First-principles data

Within r2SCAN with HSE06 band edges, interstitial H in Cu2CdGeSe4 (Pmn21) is found to have an E(+1/-1) - E_VBM of 0.78 eV and an E_CBM - E(+1/-1) of 0.16 eV.

C on Si's site in Ho2Si4CN6 (P21/c) (site 4e at 0.5 0.52 0.25) was studied in r2SCAN with HSE06 band edges (remark: 4f levels left out), where its E(+2/0) - E_VBM equals 0.92 eV, its E_CBM - E(+2/0) equals 3.51 eV, its E(0/-2) - E_VBM equals 3.81 eV and its E_CBM - E(0/-2) equals 0.61 eV.

Within DFT-HSE06, a zirconium substitutional on lanthanum in La₂O₂Te (#139) is found to have an E(+1/0) - E_VBM of 1.88 eV and an E_CBM - E(+1/0) of 0.90 eV.

Within DFT-HSE06, La on Ba's site in BaSc2Si3O10 (P21/m) is found to have an E(+1/0) - E_VBM of 5.73 eV, an E_CBM - E(+1/0) of 1.11 eV, an E(0/-1) - E_VBM of 6.07 eV and an E_CBM - E(0/-1) of 0.77 eV.

Within PBE0, an aluminum substitutional on hafnium next to a strontium substitutional on hafnium in HfZrO₄ (#7) (ordered alloy phase) (remark: the host may rearrange around Al_Hf–Sr_Hf(-1)) is found to have an E(-1/-3) - E_VBM of 2.25 eV.

A tellurium-on-cadmium antisite defect in Cd₃BeTe₄ (#121) (position 2a, x/a = 0, y/b = 0, z/c = 0) was studied in DFT-HSE06 (remark: further charges may be stable), where its E(+2/+1) - E_VBM equals 0.01 eV, its E_CBM - E(+2/+1) equals 2.06 eV, its E(+1/0) - E_VBM equals 0.37 eV, its E_CBM - E(+1/0) equals 1.70 eV, its E(0/-2) - E_VBM equals 1.47 eV and its E_CBM - E(0/-2) equals 0.60 eV.

Within DFT-HSE06, an antimony substitutional on tin in BeCdSn₂As₄ (#82) (2d site at (0, 0.5, 0.75)) is found to have an E(+1/0) - E_VBM of 0.83 eV and an E_CBM - E(+1/0) of 0.00 eV.

Within DFT-HSE06, In on Cd's site in Cd3ZnTe4 (I-42m) (site 4d at 0 0.5 0.25) is found to have an E(+1/0) - E_VBM of 1.70 eV and an E_CBM - E(+1/0) of 0.01 eV.

A nitrogen substitutional on oxygen next to a titanium substitutional on gallium in β-Ga₂O₃ was studied in DFT-HSE06 (remark: N_O–Ti_Ga(+5) may not be converged; N_O–Ti_Ga(+4) may not be converged; the host may rearrange around N_O–Ti_Ga(+5)), where its E(+5/+4) - E_VBM equals 0.50 eV and its E_CBM - E(+5/+4) equals 3.68 eV.

Mg on Si's site next to Ti on Si's site in beta-Si3N4 (P63/m) was studied in DFT-r2SCAN, where its E(0/-1) - E_VBM equals 0.25 eV and its E(-1/-2) - E_VBM equals 0.83 eV.

O vacancy in La3AlO6 (Cmc21) (site 8b at 0.16 0.01 0.27) was studied in DFT-HSE06, where its E(-1/-2) - E_VBM equals 5.53 eV and its E_CBM - E(-1/-2) equals 0.27 eV.

A tin substitutional on indium in chalcopyrite AgInSe₂ (#122) was studied in DFT-HSE06 (remark: further charges may be stable), where its E(+1/0) - E_VBM equals 0.92 eV and its E_CBM - E(+1/0) equals 0.01 eV.

Within DFT-HSE06, an aluminum-site vacancy in GaAlTe₃ (#9) is found to have an E(-1/-2) - E_VBM of 1.20 eV, an E_CBM - E(-1/-2) of 0.20 eV, an E(-2/-3) - E_VBM of 1.29 eV and an E_CBM - E(-2/-3) of 0.11 eV.

A nitrogen-on-germanium antisite defect in Ca₄GeN₄ (#14) was studied in r2SCAN with HSE06 band edges, where its E(+1/-1) - E_VBM equals 1.65 eV, its E_CBM - E(+1/-1) equals 0.81 eV, its E(-1/-2) - E_VBM equals 2.31 eV and its E_CBM - E(-1/-2) equals 0.14 eV.

A copper-site vacancy in Cu₂HgSiTe₂S₂ (#5) was studied in DFT-HSE06, where its E(0/-1) - E_VBM equals 0.02 eV and its E_CBM - E(0/-1) equals 0.99 eV.

Within DD-RSH-CAM, an indium-on-bismuth antisite defect in Bi₃InMo₂O₁₂ (#15) (4e Wyckoff site, (x, y, z) = (0, 0.16, 0.25)) is found to have an E(+4/+3) - E_VBM of 1.06 eV, an E_CBM - E(+4/+3) of 3.66 eV, an E(0/-1) - E_VBM of 3.58 eV, an E_CBM - E(0/-1) of 1.13 eV, an E(-1/-2) - E_VBM of 3.90 eV and an E_CBM - E(-1/-2) of 0.81 eV.

Within DD-RSH-CAM, a sulfur-site vacancy in Rb₂Pt₃S₄ (#69) is found to have an E(+1/0) - E_VBM of 0.42 eV, an E_CBM - E(+1/0) of 2.61 eV, an E(0/-1) - E_VBM of 2.63 eV and an E_CBM - E(0/-1) of 0.40 eV.

Within r2SCAN with HSE06 band edges, interstitial S in LaInS3 (Pnma) is found to have an E(+2/0) - E_VBM of 0.58 eV and an E_CBM - E(+2/0) of 1.21 eV.

Within DFT-HSE06, a silicon-site vacancy in delta′-SrSiO₃ (#14) (4e Wyckoff site, (x, y, z) = (0.16, 0.09, 0.41)) is found to have an E(+2/+1) - E_VBM of 0.73 eV, an E_CBM - E(+2/+1) of 5.77 eV, an E(+1/0) - E_VBM of 1.20 eV, an E_CBM - E(+1/0) of 5.31 eV, an E(0/-1) - E_VBM of 1.87 eV and an E_CBM - E(0/-1) of 4.63 eV.

Within r2SCAN with HSE06 band edges, the magnesium self-interstitial in CaMgGe (#62) (remark: further charges may be stable) is found to have an E(+2/+1) - E_VBM of 0.24 eV, an E_CBM - E(+2/+1) of 0.05 eV, an E(+1/0) - E_VBM of 0.28 eV and an E_CBM - E(+1/0) of 0.01 eV.

A carbon substitutional on aluminum next to a calcium substitutional on aluminum in alpha-Al₂O₃ (#167) was studied in DFT-r2SCAN (remark: C_Al–Ca_Al(-4) has rearranged away from the named sites; the host may rearrange around C_Al–Ca_Al(-4); C_Al–Ca_Al(-4) may not be converged; C_Al–Ca_Al(-6) can rearrange into a lower defect; C_Al–Ca_Al(-6) has rearranged away from the named sites; the host may rearrange around C_Al–Ca_Al(-6); C_Al–Ca_Al(-6) may not be converged), where its E(-4/-6) - E_VBM equals 6.50 eV.

A fluorine substitutional on selenium in HgZn₃Se₄ (#31) (4b (0.24, 0.66, 0.36)) was studied in r2SCAN+rVV10 with HSE06 band edges, where its E(+1/-1) - E_VBM equals 1.11 eV and its E_CBM - E(+1/-1) equals 0.58 eV.

A fluorine substitutional on oxygen in Ga(IO₃)₃ (#173) (Wyckoff 6c, x = 0.05, y = 0.22, z = 0.89) was studied in r2SCAN with HSE06 band edges, where its E(+1/-1) - E_VBM equals 2.75 eV and its E_CBM - E(+1/-1) equals 2.15 eV.

A selenium substitutional on phosphorus in β-ZnP₂ (#14) (4e Wyckoff site, (x, y, z) = (0.38, 0.57, 0.72)) was studied in DFT-HSE06, where its E(+1/0) - E_VBM equals 0.73 eV, its E_CBM - E(+1/0) equals 0.71 eV, its E(0/-1) - E_VBM equals 1.06 eV and its E_CBM - E(0/-1) equals 0.37 eV.

Within r2SCAN with HSE06 band edges, B vacancy in AgHg2BS4 (Pmn21) (remark: further charges may be stable) is found to have an E(+1/-1) - E_VBM of 0.98 eV, an E_CBM - E(+1/-1) of 0.66 eV, an E(-1/-3) - E_VBM of 1.32 eV and an E_CBM - E(-1/-3) of 0.32 eV.

Within DD-RSH-CAM, La on Zr's site in La2Zr2O7 (C2/m) is found to have an E(+2/+1) - E_VBM of 2.02 eV, an E_CBM - E(+2/+1) of 5.18 eV, an E(+1/-1) - E_VBM of 2.31 eV and an E_CBM - E(+1/-1) of 4.89 eV.

A magnesium substitutional on lanthanum in pyrochlore La₂Hf₂O₇ was studied in r2SCAN with HSE06 band edges, where its E(0/-1) - E_VBM equals 0.88 eV and its E_CBM - E(0/-1) equals 5.11 eV.

A carbon substitutional on nitrogen next to a zinc substitutional on aluminum in wurtzite AlN (#186) was studied in PBE0 (remark: C_N–Zn_Al(+3) has rearranged away from the named sites), where its E(+3/0) - E_VBM equals 1.45 eV.

Within r2SCAN with HSE06 band edges, interstitial H in Y2OS2 (P21/c) is found to have an E(+1/-1) - E_VBM of 1.97 eV and an E_CBM - E(+1/-1) of 1.61 eV.

Al on Si's site next to Y on Zr's site in ZrSiO4 (I41/amd) was studied in DFT-HSE06, where its E(0/-1) - E_VBM equals 0.42 eV, its E_CBM - E(0/-1) equals 6.03 eV, its E(-1/-2) - E_VBM equals 1.14 eV and its E_CBM - E(-1/-2) equals 5.31 eV.

A gallium-on-cadmium antisite defect in CdGaON (#29) was studied in DFT-HSE06, where its E(+1/0) - E_VBM equals 1.63 eV and its E_CBM - E(+1/0) equals 0.02 eV.

Within r2SCAN+rVV10 with HSE06 band edges, a cadmium-on-tellurium antisite defect in MgCdTe₂ (#115) (remark: further charges may be stable) is found to have an E(+2/0) - E_VBM of 1.19 eV, an E_CBM - E(+2/0) of 1.18 eV, an E(0/-1) - E_VBM of 2.32 eV and an E_CBM - E(0/-1) of 0.05 eV.